Relaxed structures from a DFT study of Na on Ga's site at the threading edge (a-type) dislocation in GaN (P63mc)

They can include metastable forms and reference structures, such as a clean host or a free molecule. Learned potentials proposed many of the starting structures, and made any amorphous part.

The defect in the dipole's cell (Ga339N340Na, net moment 2 μB), relaxed in r2SCAN:
680
Lattice="27.1054 0 -0.0001 1.511 27.6512 -0.0001 0 0 10.3674" pbc="T T T"
Ga 16.188 1.613 0
Ga 19.52 1.555 0
Ga 22.859 1.603 0.001
Ga 12.82 1.768 0.001
Ga 26.246 1.753 0.001
Ga 2.556 1.93 0.001
Ga 9.425 1.943 0
Ga 5.995 2.107 0
Ga 17.881 4.292 0
Ga 21.161 4.28 0
Ga 24.464 4.352 0
Ga 0.711 4.5 0
Ga 4.131 4.712 0.012
Ga 7.856 4.731 0.012
Ga 19.521 7.011 0.001
Ga 22.721 7.033 0.001
Ga 16.331 7.074 -0.001
Ga 25.915 7.142 -0.001
Ga 1.945 7.347 0
Ga 17.971 9.803 0.003
Ga 21.074 9.767 0.004
Ga 24.169 9.845 0.005
Ga 14.907 9.943 0.001
Ga 27.198 10.043 0.004
Ga 11.893 10.133 0.001
Ga 3.006 10.39 0.001
Ga 8.977 10.437 -0.001
Ga 19.518 12.535 0.005
Ga 22.582 12.556 0.006
Ga 16.494 12.69 0.002
Ga 25.592 12.761 0.002
Ga 1.445 13.063 -0.001
Ga 21.039 15.243 0.002
Ga 18.051 15.414 0.002
Ga 24.021 15.458 0.002
Ga 15.077 15.666 -0.001
Ga 26.982 15.77 0
Ga 9.051 16.035 0.001
Ga 5.969 16.078 0.002
Ga 16.733 18.418 0.005
Ga 25.328 18.48 0.005
Ga 12.336 21.444 0.001
Ga 2.657 21.487 0
Ga 21.031 23.706 0.005
Ga 17.523 23.899 0.003
Ga 24.547 23.918 0.003
Ga 4.204 24.242 0.004
Ga 10.8 24.224 0.004
Ga 19.344 26.496 0
Ga 22.719 26.498 0
Ga 15.937 26.662 0.001
Ga 26.141 26.666 0.002
Ga 2.444 26.843 0
Ga 12.551 26.839 0
N 7.515 18.594 1.844
N 5.663 21.677 1.846
N 9.349 21.659 1.846
N 5.207 7.793 1.936
N 6.785 7.806 1.937
N 17.977 9.811 1.948
N 21.078 9.773 1.948
N 24.172 9.852 1.948
N 14.906 9.952 1.948
N 27.212 10.05 1.946
N 11.877 10.137 1.945
N 3.032 10.369 1.927
N 8.942 10.415 1.925
N 5.986 10.65 1.911
N 19.526 12.549 1.94
N 22.574 12.57 1.94
N 16.508 12.702 1.943
N 25.577 12.771 1.942
N 13.515 12.912 1.944
N 1.428 13.064 1.938
N 10.543 13.118 1.933
N 4.425 13.277 1.928
N 7.526 13.307 1.926
N 21.038 15.267 1.924
N 18.057 15.424 1.936
N 24.012 15.467 1.935
N 15.098 15.683 1.943
N 26.959 15.781 1.941
N 12.105 15.874 1.937
N 2.869 15.987 1.934
N 5.939 16.024 1.933
N 9.089 15.986 1.933
N 19.597 18.085 1.916
N 22.463 18.104 1.916
N 16.717 18.44 1.945
N 25.341 18.497 1.944
N 13.709 18.618 1.94
N 1.263 18.693 1.939
N 4.366 18.799 1.934
N 10.644 18.754 1.934
N 18.672 21.144 1.942
N 23.385 21.165 1.941
N 15.539 21.303 1.945
N 26.534 21.346 1.944
N 12.39 21.447 1.946
N 2.605 21.485 1.946
N 19.52 1.535 1.965
N 16.196 1.592 1.966
N 22.852 1.579 1.966
N 26.239 1.735 1.965
N 12.828 1.755 1.965
N 2.555 1.915 1.968
N 9.426 1.93 1.968
N 5.995 2.094 1.976
N 17.882 4.28 1.961
N 21.163 4.266 1.961
N 24.469 4.339 1.963
N 14.589 4.375 1.963
N 0.728 4.495 1.968
N 11.243 4.537 1.968
N 4.168 4.707 1.98
N 7.817 4.727 1.981
N 19.524 7.008 1.956
N 22.734 7.029 1.956
N 16.321 7.074 1.956
N 25.959 7.142 1.957
N 13.117 7.21 1.957
N 2.099 7.356 1.954
N 9.884 7.41 1.953
N 21.031 23.642 1.985
N 17.532 23.88 1.969
N 24.538 23.895 1.969
N 14.158 24.07 1.957
N 27.933 24.089 1.957
N 4.155 24.28 1.956
N 7.507 24.277 1.952
N 10.85 24.266 1.956
N 19.353 26.465 1.971
N 22.71 26.465 1.971
N 15.951 26.641 1.965
N 26.128 26.64 1.965
N 2.42 26.837 1.961
N 12.575 26.837 1.962
N 5.827 26.98 1.963
N 9.184 26.98 1.963
Na 7.501 20.678 2.528
Ga 17.85 0.677 2.592
Ga 21.191 0.676 2.593
Ga 14.475 0.827 2.593
Ga 24.58 0.824 2.594
Ga 0.878 1.006 2.595
Ga 11.094 1.01 2.595
Ga 4.308 1.164 2.593
Ga 7.681 1.166 2.593
Ga 16.218 3.438 2.594
Ga 19.519 3.382 2.594
Ga 22.828 3.423 2.594
Ga 12.887 3.589 2.595
Ga 26.178 3.564 2.596
Ga 2.477 3.74 2.604
Ga 9.504 3.759 2.603
Ga 5.996 3.954 2.61
Ga 17.907 6.122 2.594
Ga 21.134 6.106 2.595
Ga 14.686 6.215 2.594
Ga 24.372 6.175 2.595
Ga 0.524 6.325 2.597
Ga 11.453 6.373 2.595
Ga 3.797 6.509 2.609
Ga 8.197 6.533 2.608
Ga 19.518 8.844 2.597
Ga 16.4 8.914 2.597
Ga 22.65 8.864 2.598
Ga 25.758 8.976 2.6
Ga 13.324 9.055 2.597
Ga 1.697 9.183 2.604
Ga 10.294 9.248 2.601
Ga 4.606 9.573 2.609
Ga 7.383 9.593 2.608
Ga 17.976 11.64 2.598
Ga 21.057 11.598 2.598
Ga 24.133 11.682 2.598
Ga 14.945 11.798 2.595
Ga 27.15 11.896 2.595
Ga 11.951 11.994 2.592
Ga 3 12.201 2.596
Ga 8.976 12.254 2.591
Ga 5.987 12.425 2.594
Ga 19.508 14.357 2.598
Ga 22.578 14.378 2.598
Ga 16.498 14.533 2.594
Ga 25.583 14.602 2.594
Ga 13.528 14.768 2.589
Ga 1.433 14.904 2.591
Ga 10.543 14.96 2.586
Ga 4.433 15.094 2.591
Ga 7.508 15.139 2.575
Ga 21.036 17.037 2.595
Ga 18.049 17.229 2.595
Ga 24.022 17.272 2.595
Ga 15.133 17.531 2.592
Ga 26.935 17.62 2.592
Ga 12.116 17.725 2.581
Ga 2.863 17.823 2.582
Ga 5.967 17.891 2.564
Ga 9.045 17.853 2.565
Ga 19.832 19.839 2.584
Ga 22.227 19.858 2.583
Ga 16.993 20.264 2.59
Ga 25.071 20.315 2.589
Ga 13.886 20.452 2.583
Ga 28.195 20.519 2.584
Ga 10.706 20.61 2.562
Ga 4.292 20.652 2.563
Ga 19.172 22.936 2.601
Ga 22.893 22.954 2.601
Ga 15.765 23.127 2.585
Ga 26.314 23.165 2.585
Ga 2.562 23.313 2.573
Ga 12.432 23.278 2.573
Ga 5.838 23.379 2.565
Ga 9.169 23.362 2.565
Ga 21.031 25.557 2.591
Ga 17.601 25.721 2.59
Ga 24.469 25.734 2.59
Ga 14.208 25.898 2.588
Ga 27.882 25.915 2.589
Ga 4.154 26.082 2.59
Ga 7.506 26.098 2.583
Ga 10.85 26.07 2.59
N 17.911 6.127 4.548
N 21.128 6.114 4.548
N 14.708 6.217 4.546
N 24.35 6.182 4.547
N 0.452 6.322 4.546
N 11.529 6.365 4.545
N 3.57 6.492 4.532
N 8.429 6.513 4.531
N 19.516 8.841 4.541
N 16.402 8.904 4.54
N 22.645 8.86 4.541
N 13.339 9.039 4.539
N 25.744 8.966 4.539
N 1.665 9.162 4.538
N 10.329 9.22 4.537
N 4.541 9.536 4.512
N 7.451 9.553 4.512
N 17.969 11.627 4.536
N 21.057 11.59 4.537
N 24.141 11.669 4.536
N 14.939 11.779 4.536
N 27.158 11.877 4.536
N 11.944 11.972 4.536
N 3.002 12.187 4.526
N 8.978 12.232 4.523
N 5.988 12.372 4.513
N 19.501 14.343 4.528
N 22.588 14.364 4.528
N 16.497 14.522 4.532
N 25.588 14.592 4.532
N 13.523 14.742 4.534
N 1.439 14.886 4.53
N 10.532 14.948 4.528
N 4.444 15.076 4.525
N 7.501 15.101 4.514
N 21.039 17.008 4.508
N 18.088 17.24 4.521
N 23.987 17.283 4.521
N 15.159 17.515 4.537
N 26.911 17.609 4.535
N 12.133 17.704 4.528
N 2.845 17.804 4.526
N 9.056 17.841 4.522
N 5.944 17.879 4.52
N 20.242 19.854 4.531
N 21.819 19.866 4.531
N 17.154 20.249 4.544
N 24.915 20.302 4.543
N 13.929 20.448 4.543
N 28.153 20.519 4.542
N 4.275 20.639 4.531
N 10.722 20.593 4.531
N 2.543 23.335 4.541
N 12.451 23.297 4.542
N 5.851 23.414 4.538
N 9.155 23.399 4.538
N 7.505 26.143 4.548
N 17.847 0.7 4.56
N 21.194 0.701 4.56
N 14.474 0.854 4.557
N 24.581 0.856 4.557
N 0.881 1.038 4.559
N 11.09 1.037 4.559
N 4.311 1.211 4.563
N 7.676 1.21 4.563
N 19.519 3.398 4.554
N 22.827 3.445 4.555
N 16.218 3.456 4.555
N 12.89 3.607 4.556
N 26.175 3.588 4.556
N 2.471 3.768 4.566
N 9.511 3.783 4.566
N 5.995 4.029 4.582
N 19.214 22.94 4.571
N 22.852 22.96 4.57
N 15.794 23.13 4.555
N 26.286 23.172 4.554
N 21.031 25.581 4.568
N 17.608 25.743 4.559
N 24.462 25.759 4.558
N 14.214 25.924 4.555
N 27.875 25.945 4.554
N 4.161 26.107 4.556
N 10.841 26.093 4.556
N 7.502 20.663 4.743
Ga 4.881 7.719 5.102
Ga 7.115 7.736 5.101
Ga 16.188 1.613 5.184
Ga 19.52 1.555 5.184
Ga 22.859 1.603 5.185
Ga 12.82 1.768 5.185
Ga 26.246 1.753 5.186
Ga 2.556 1.928 5.186
Ga 9.426 1.94 5.185
Ga 5.995 2.108 5.184
Ga 17.881 4.293 5.184
Ga 21.161 4.28 5.184
Ga 14.593 4.385 5.182
Ga 24.464 4.352 5.183
Ga 0.709 4.502 5.182
Ga 11.263 4.54 5.18
Ga 4.124 4.722 5.191
Ga 7.865 4.741 5.191
Ga 19.521 7.011 5.185
Ga 22.719 7.033 5.185
Ga 16.333 7.075 5.183
Ga 25.911 7.143 5.183
Ga 13.166 7.209 5.181
Ga 1.946 7.349 5.188
Ga 10.043 7.401 5.187
Ga 17.972 9.804 5.188
Ga 21.074 9.768 5.189
Ga 24.166 9.846 5.189
Ga 14.909 9.944 5.185
Ga 27.194 10.044 5.188
Ga 11.897 10.133 5.185
Ga 3.008 10.38 5.184
Ga 8.973 10.425 5.181
Ga 5.99 10.589 5.172
Ga 19.518 12.536 5.191
Ga 22.581 12.557 5.192
Ga 16.494 12.691 5.187
Ga 25.59 12.762 5.187
Ga 13.501 12.9 5.182
Ga 1.444 13.063 5.183
Ga 10.529 13.131 5.181
Ga 4.45 13.276 5.182
Ga 7.517 13.304 5.176
Ga 21.038 15.243 5.196
Ga 18.05 15.413 5.191
Ga 24.022 15.457 5.191
Ga 15.077 15.666 5.185
Ga 26.982 15.77 5.185
Ga 12.079 15.871 5.178
Ga 2.897 15.984 5.179
Ga 9.048 16.028 5.166
Ga 5.97 16.07 5.166
Ga 19.642 18.073 5.204
Ga 22.422 18.091 5.204
Ga 16.731 18.416 5.194
Ga 25.33 18.478 5.194
Ga 13.699 18.608 5.182
Ga 1.273 18.688 5.182
Ga 4.386 18.807 5.159
Ga 7.508 18.842 5.171
Ga 10.618 18.757 5.159
Ga 18.83 21.131 5.2
Ga 23.229 21.155 5.199
Ga 15.574 21.291 5.184
Ga 26.501 21.338 5.184
Ga 12.337 21.447 5.168
Ga 2.656 21.49 5.168
Ga 9.101 21.534 5.175
Ga 5.909 21.551 5.175
Ga 21.031 23.708 5.198
Ga 17.52 23.904 5.191
Ga 24.55 23.924 5.191
Ga 14.137 24.077 5.179
Ga 27.954 24.102 5.18
Ga 4.2 24.241 5.169
Ga 10.804 24.224 5.169
Ga 7.506 24.27 5.159
Ga 19.344 26.496 5.185
Ga 22.719 26.499 5.185
Ga 15.938 26.662 5.185
Ga 26.141 26.667 5.185
Ga 2.442 26.843 5.184
Ga 12.553 26.839 5.184
Ga 5.836 26.984 5.179
Ga 9.174 26.983 5.179
N 19.52 1.535 7.149
N 22.854 1.578 7.15
N 26.244 1.73 7.15
N 12.823 1.75 7.15
N 17.881 4.28 7.145
N 21.164 4.266 7.145
N 24.471 4.337 7.147
N 14.587 4.373 7.147
N 19.524 7.008 7.14
N 22.734 7.029 7.14
N 16.321 7.074 7.14
N 25.959 7.142 7.142
N 13.117 7.211 7.142
N 2.101 7.356 7.147
N 9.883 7.409 7.147
N 17.977 9.813 7.132
N 21.078 9.775 7.132
N 24.172 9.854 7.132
N 14.905 9.953 7.132
N 27.213 10.05 7.131
N 11.875 10.141 7.13
N 3.034 10.374 7.115
N 8.942 10.418 7.112
N 5.987 10.656 7.09
N 19.527 12.555 7.125
N 22.574 12.576 7.125
N 16.505 12.702 7.127
N 25.581 12.772 7.126
N 13.511 12.914 7.127
N 1.432 13.066 7.122
N 10.536 13.132 7.119
N 4.433 13.293 7.112
N 7.527 13.317 7.109
N 21.037 15.286 7.113
N 18.051 15.426 7.122
N 24.02 15.468 7.121
N 15.09 15.684 7.128
N 26.967 15.782 7.126
N 12.095 15.879 7.12
N 2.879 15.991 7.118
N 9.064 16.023 7.106
N 5.965 16.061 7.106
N 19.576 18.105 7.107
N 22.485 18.123 7.106
N 16.702 18.441 7.129
N 25.356 18.498 7.128
N 13.695 18.621 7.124
N 1.276 18.696 7.122
N 4.374 18.801 7.103
N 7.512 18.797 7.137
N 10.634 18.756 7.104
N 18.602 21.153 7.122
N 23.451 21.174 7.121
N 15.508 21.301 7.133
N 26.563 21.343 7.132
N 2.658 21.488 7.12
N 12.337 21.451 7.121
N 5.87 21.567 7.149
N 9.144 21.552 7.15
N 14.146 24.066 7.141
N 27.945 24.085 7.141
N 4.183 24.234 7.13
N 10.823 24.221 7.13
N 7.507 24.275 7.121
N 15.947 26.64 7.149
N 26.133 26.639 7.149
N 2.433 26.821 7.146
N 12.563 26.822 7.147
N 5.828 26.971 7.147
N 9.182 26.972 7.147
N 16.194 1.591 7.15
N 2.557 1.912 7.153
N 9.424 1.928 7.153
N 5.995 2.089 7.161
N 0.73 4.494 7.15
N 11.242 4.535 7.151
N 4.168 4.708 7.162
N 7.817 4.728 7.163
N 5.213 7.796 7.154
N 6.778 7.808 7.154
N 21.031 23.643 7.171
N 17.522 23.887 7.154
N 24.548 23.902 7.154
N 19.352 26.465 7.155
N 22.711 26.465 7.155
Ga 19.912 19.928 7.694
Ga 22.145 19.945 7.693
Ga 7.505 20.654 7.738
Ga 17.85 0.677 7.776
Ga 21.191 0.676 7.776
Ga 14.472 0.826 7.777
Ga 24.583 0.823 7.777
Ga 0.885 0.998 7.779
Ga 11.087 1.001 7.778
Ga 4.307 1.16 7.776
Ga 7.681 1.162 7.776
Ga 16.217 3.438 7.777
Ga 19.519 3.382 7.777
Ga 22.829 3.422 7.777
Ga 12.883 3.586 7.778
Ga 26.182 3.562 7.779
Ga 2.481 3.743 7.782
Ga 9.501 3.762 7.782
Ga 5.995 3.954 7.784
Ga 17.907 6.122 7.778
Ga 21.134 6.106 7.778
Ga 14.685 6.215 7.777
Ga 24.373 6.174 7.778
Ga 0.528 6.325 7.774
Ga 11.449 6.372 7.772
Ga 3.825 6.524 7.775
Ga 8.169 6.548 7.775
Ga 19.518 8.845 7.781
Ga 16.399 8.915 7.781
Ga 22.65 8.865 7.782
Ga 25.758 8.977 7.782
Ga 13.322 9.056 7.779
Ga 1.7 9.184 7.783
Ga 10.292 9.248 7.78
Ga 4.611 9.56 7.763
Ga 7.379 9.578 7.761
Ga 17.976 11.644 7.781
Ga 21.057 11.602 7.782
Ga 24.134 11.685 7.781
Ga 14.942 11.799 7.778
Ga 27.154 11.896 7.778
Ga 11.946 12 7.775
Ga 3.007 12.207 7.774
Ga 8.973 12.254 7.771
Ga 5.989 12.426 7.77
Ga 19.509 14.368 7.781
Ga 22.578 14.389 7.781
Ga 16.495 14.536 7.778
Ga 25.587 14.604 7.777
Ga 13.521 14.769 7.773
Ga 1.441 14.906 7.774
Ga 10.528 14.977 7.768
Ga 4.449 15.111 7.77
Ga 7.509 15.138 7.768
Ga 21.037 17.077 7.769
Ga 18.051 17.242 7.778
Ga 24.021 17.284 7.778
Ga 15.125 17.534 7.776
Ga 26.942 17.623 7.776
Ga 12.109 17.726 7.767
Ga 2.868 17.824 7.768
Ga 5.951 17.897 7.759
Ga 9.057 17.86 7.758
Ga 16.983 20.264 7.778
Ga 25.081 20.315 7.778
Ga 13.858 20.457 7.766
Ga 28.222 20.523 7.766
Ga 4.301 20.631 7.758
Ga 10.698 20.589 7.758
Ga 19.16 22.923 7.78
Ga 22.903 22.942 7.779
Ga 15.759 23.123 7.768
Ga 26.319 23.161 7.768
Ga 2.566 23.31 7.766
Ga 12.428 23.276 7.766
Ga 5.862 23.388 7.761
Ga 9.147 23.374 7.761
Ga 21.031 25.553 7.775
Ga 17.599 25.723 7.776
Ga 24.471 25.735 7.776
Ga 14.205 25.895 7.773
Ga 27.885 25.911 7.774
Ga 10.839 26.047 7.771
Ga 4.165 26.058 7.771
Ga 7.506 26.098 7.769
N 17.847 0.7 9.743
N 21.194 0.701 9.743
N 14.473 0.854 9.741
N 24.581 0.856 9.741
N 0.883 1.04 9.741
N 11.088 1.039 9.742
N 4.311 1.213 9.746
N 7.677 1.212 9.746
N 19.519 3.399 9.738
N 22.828 3.445 9.738
N 16.217 3.457 9.738
N 12.888 3.607 9.739
N 26.177 3.589 9.739
N 2.476 3.777 9.748
N 9.505 3.792 9.748
N 17.91 6.128 9.731
N 21.129 6.114 9.732
N 14.703 6.217 9.73
N 24.354 6.182 9.731
N 0.464 6.32 9.727
N 11.517 6.362 9.726
N 3.627 6.501 9.72
N 8.368 6.522 9.72
N 19.516 8.84 9.725
N 16.4 8.904 9.724
N 22.647 8.86 9.725
N 13.334 9.038 9.722
N 25.749 8.965 9.723
N 1.677 9.162 9.721
N 10.317 9.22 9.72
N 4.563 9.555 9.689
N 7.431 9.574 9.688
N 17.968 11.626 9.719
N 21.057 11.589 9.72
N 24.143 11.667 9.719
N 14.937 11.778 9.72
N 27.162 11.875 9.719
N 11.94 11.971 9.718
N 3.008 12.188 9.707
N 8.973 12.234 9.705
N 5.989 12.391 9.692
N 19.501 14.341 9.711
N 22.589 14.362 9.711
N 16.496 14.522 9.716
N 25.59 14.591 9.716
N 13.522 14.741 9.718
N 1.441 14.884 9.713
N 10.527 14.951 9.707
N 4.447 15.084 9.703
N 7.501 15.113 9.703
N 21.039 17.005 9.686
N 18.088 17.239 9.708
N 23.988 17.282 9.708
N 15.16 17.515 9.721
N 26.911 17.609 9.719
N 12.134 17.702 9.714
N 2.843 17.805 9.711
N 9.074 17.839 9.687
N 5.927 17.878 9.688
N 20.248 19.852 9.745
N 21.813 19.864 9.745
N 17.153 20.251 9.736
N 24.915 20.304 9.735
N 13.926 20.45 9.724
N 28.156 20.521 9.722
N 4.261 20.623 9.695
N 10.736 20.576 9.697
N 7.502 20.662 9.711
N 15.792 23.132 9.737
N 26.287 23.174 9.736
N 2.547 23.333 9.729
N 12.446 23.295 9.73
N 5.858 23.433 9.705
N 9.148 23.418 9.705
N 17.608 25.742 9.744
N 24.462 25.758 9.743
N 14.213 25.923 9.738
N 27.876 25.945 9.738
N 4.161 26.104 9.734
N 7.505 26.147 9.733
N 10.841 26.089 9.735
N 5.995 4.032 9.763
N 19.214 22.937 9.752
N 22.853 22.957 9.751
N 21.031 25.581 9.752
Ga 14.592 4.385 10.366
Ga 11.262 4.538 10.366
Ga 13.162 7.209 10.364
Ga 10.044 7.4 10.366
Ga 4.799 7.804 10.357
Ga 7.197 7.824 10.358
Ga 5.991 10.629 10.366
Ga 13.499 12.899 10.366
Ga 10.528 13.133 10.363
Ga 4.449 13.289 10.366
Ga 7.519 13.316 10.365
Ga 12.078 15.869 10.363
Ga 2.897 15.985 10.364
Ga 19.647 18.088 10.357
Ga 22.417 18.105 10.357
Ga 13.701 18.609 10.365
Ga 1.271 18.69 10.366
Ga 4.382 18.805 10.36
Ga 7.509 18.809 10.359
Ga 10.622 18.754 10.361
Ga 18.858 21.116 10.364
Ga 23.201 21.139 10.363
Ga 15.577 21.291 10.36
Ga 26.498 21.338 10.36
Ga 5.873 21.568 10.357
Ga 9.136 21.551 10.358
Ga 14.136 24.076 10.365
Ga 27.954 24.101 10.365
Ga 7.506 24.276 10.361
Ga 5.834 26.985 10.364
Ga 9.176 26.984 10.364
